| compound | space group | case | functional | result |
|---|---|---|---|---|
| Ga$_3$ZnSr | Fmm2, #42 | - | r2SCAN | cell volume per atom 20.5 A^3/atom |
| W$_3$Nb$_4$ | R$\bar{3}$m, #166 | molybdenum substituting for niobium (Mo$_{Nb}$) (next to 5 Nb and 3 W), 1 in 16 | PBEsol | density of states within about 0.4 eV of the Fermi energy 0.755 states/eV per atom |